Simulation summary

At the r2SCAN with spin-orbit coupling, self-consistent level, Fe4CoPd6Pt7 (Amm2) shows a K (self-consistent r2SCAN+SOC) of 1.09 MJ/m³ and a MCA energy per magnetic atom calculated self-consistently with r²SCAN of 0.351 meV.
According to r2SCAN+rVV10, CrRuO5 (P1) has a maximum local moment m_max of 0.88 Bohr magnetons, a J_s of 0.00 T and an energy advantage of parallel spin alignment over the best alternative arrangement of -11 meV per magnetic atom.
According to HSE06+D3, C42H22O2N6S8 (P-1) has a calculated band gap of 1.01 eV.
According to r2SCAN meta-GGA, ZrMnFe (P-4m2) has a modulus of rigidity of 75 GPa and an elastic modulus of 182 GPa.
At the r2SCAN meta-GGA level, LiFeSiO4 (110) (C2221) shows an ionization potential of 5.94 eV.
According to r2SCAN meta-GGA, Mn4Ge (I4/m) has a noncoplanar stabilization energy relative to the most stable coplanar or collinear spin configuration of 0.0 meV per magnetic atom, an angle between the nearest non-collinear spins of 95 degrees, a resultant moment per magnetic site with spin orientations relaxed of 0.00 Bohr magnetons, a net magnetization μ₀M with unconstrained spin directions of 0.00 T and an E_FM − E_min (minimum over collinear and non-collinear orders) of 198 meV per magnetic atom.
At the r2SCAN meta-GGA level, the (001) face of zavaritskite (BiOF) shows an ionization potential of 6.54 eV.
According to PBEsol+DMFT at 600 K with a fixed double counting, paramagnetic, hexagonal Mn3Ga has a PM-state E_gap (DMFT) of 0.0 eV, a max. local √⟨m_z²⟩ (DMFT) of 3.51 Bohr magnetons and a largest PM-state long-lived site magnetic moment along one axis calculated with DMFT of 3.30 Bohr magnetons. Measurements on Mn3Ga (tetragonal DO22, I4/mmm) find a band gap of 0 eV (a metal, no gap).
According to r2SCAN meta-GGA, Co3MnN4 (P-43m) has a compression modulus of 215 GPa.
According to r2SCAN+rVV10, the (11-20) surface of Zn2InAlSeS4 (R3m) has a surface energy of 0.58 J m⁻².
At the r2SCAN+rVV10 level, TiWO5 (P-1) (spin polarization neglected) shows a calculated band gap of 1.77 eV.
According to the RPA on a reaction (on r2SCAN's orbitals, with some energies from r2SCAN), Sc3PdH4 (P4/mmm) (reaction: release_H2) (remark: with the correction of another form of a product) has a RPA decomposition energy per H2 released of 1.90 eV per molecule.
According to r2SCAN meta-GGA, ZnGa2TiO6 (C2) has a formation energy per atom of -2.36 eV atom⁻¹.
According to r2SCAN meta-GGA, Ru2Cu4Si (Cmc21) has a formation energy per atom of -0.12 eV atom⁻¹.
At the r2SCAN meta-GGA level, NaIn3 (101) (C2/m) shows a work function φ of 3.83 eV.
At the r2SCAN meta-GGA level, TaMnSi2 (Cmmm) shows a formation energy per atom of -0.46 eV atom⁻¹.
According to r2SCAN meta-GGA, Nb2InSn (C2/m) has a formation energy per atom of -0.14 eV atom⁻¹.
According to r2SCAN meta-GGA, Nb2V4O9 (Cc) has a formation energy per atom of -2.59 eV atom⁻¹.
According to r2SCAN+DMFT at 600 K with a fixed double counting, Hf3Ti4Fe16Sb (P-43m) (double counting: fixed, bands: r2scan, kelvin: 600) has a smaller of the magnetic-ion shares of the valence and conduction band edge states in DMFT, taken as 0 when no gap exists or a wide band sets it of 0.00 %.
At the r2SCAN+rVV10 level, LaYTe3 (C2/c) (spin polarization neglected) shows a D_calc of 5.34 g/cm³ and a cohesive energy per atom of 4.92 eV atom⁻¹.
According to r2SCAN meta-GGA, Mg5VO6 (C2/m) has a compression modulus of 171 GPa.
At the r2SCAN meta-GGA level, Hf6CrMn3Ga2N2 (Ima2) shows a total magnetic moment per atom of 0.00 μB/atom.
According to r2SCAN meta-GGA, Cs2SrHgBi2 (010) (Pmc21) has a surface energy of 0.17 J m⁻².
At the r2SCAN+U level, Ca3Mg2Fe(CO3)6 (P-1) shows a formation energy per atom of -2.30 eV atom⁻¹.